Computed values

SevenNet-0 (machine-learned potential) predicts that Pu4LuCo3 (I4/mcm) (remark: doubtful: it relaxed to a cell whose proportions differ from the given one's by over 8%) has an elastic constant C11 of 168.4 GPa, an elastic constant C12 of 74.70 GPa, an elastic constant C13 of 64.97 GPa, an elastic constant C33 of 138.4 GPa and an elastic constant C44 of -34.57 GPa. PET-MAD-S 1.6 (machine-learned potential) predicts that In2AlS4 (I-4) has an elastic constant C11 of 50.85 GPa, an elastic constant C12 of 24.34 GPa, an elastic constant C13 of 26.51 GPa, an elastic constant C33 of 23.93 GPa and an elastic constant C44 of 20.06 GPa. GGA-PBEsol gives IrInF6 (R-3m) an elastic constant C11 of 3.77 GPa, an elastic constant C12 of 1.43 GPa, an elastic constant C13 of 4.92 GPa, an elastic constant C33 of 161.8 GPa and an elastic constant C44 of 2.22 GPa. PET-MAD-S 1.6 (machine-learned potential) predicts that MgY3Sn2 (P4/mmm) (on the lattice of MgY3Ga2) has an elastic constant C11 of 49.40 GPa, an elastic constant C12 of 84.09 GPa, an elastic constant C13 of 76.35 GPa, an elastic constant C33 of 69.26 GPa and an elastic constant C44 of 44.57 GPa.